At the r²SCAN level, Rh5IrZn4 [P4/mmm] shows a colour parameter L* of 83, a redness (a*) of 1, a colour coordinate b* of 2 and a C* of 3. According to r²SCAN, trigonal ThMgPd2Ge2 [P-3m1] has a colour parameter L* of 72, a redness (a*) of -3, a colour coordinate b* of 1 and a C* of 4. According to r²SCAN, monoclinic Pd8PtGe2 [C2/m] has a colour parameter L* of 82, a redness (a*) of 1, a colour coordinate b* of 5 and a C* of 5. According to r²SCAN, Mg6In5Sn [Immm] has a colour parameter L* of 92, a redness (a*) of -2, a colour coordinate b* of 0.00 and a C* of 2. According to r2SCAN+rVV10, monoclinic PdTe2Se2 [C2/m] has a colour parameter L* of 77, a redness (a*) of 3, a colour coordinate b* of 6 and a C* of 7. According to r²SCAN, tetragonal CaIrSi3 [I4mm] has a colour parameter L* of 79, a redness (a*) of 3, a colour coordinate b* of 5 and a C* of 5. At the r²SCAN level, orthorhombic Sr3Ag9Ga2 [Immm] shows a colour parameter L* of 88, a redness (a*) of -1, a colour coordinate b* of 2 and a C* of 3. According to r²SCAN, orthorhombic Y3Pt2Au [Cmmm] has a colour parameter L* of 70, a redness (a*) of -1, a colour coordinate b* of 13 and a C* of 13. At the r2SCAN+rVV10 level, rhombohedral YScAsTe [R3m] shows a colour parameter L* of 65, a redness (a*) of 3, a colour coordinate b* of -1 and a C* of 3. At the r²SCAN level, trigonal YCu2AgP2 [P-3m1] shows a colour parameter L* of 72, a redness (a*) of 5, a colour coordinate b* of 4 and a C* of 6. At the r²SCAN level, rhombohedral Mg3Cu8In [R3m] shows a colour parameter L* of 86, a redness (a*) of 1, a colour coordinate b* of 5 and a C* of 6. At the r²SCAN level, tetragonal CaPtGe3 [I4mm] shows a colour parameter L* of 75, a redness (a*) of 5, a colour coordinate b* of -4 and a C* of 6.